Simulation summary

Sr4NiZn3 (space group Pmm2) was studied in r²SCAN+rVV10, where its enthalpy of formation equals -0.1 eV atom⁻¹.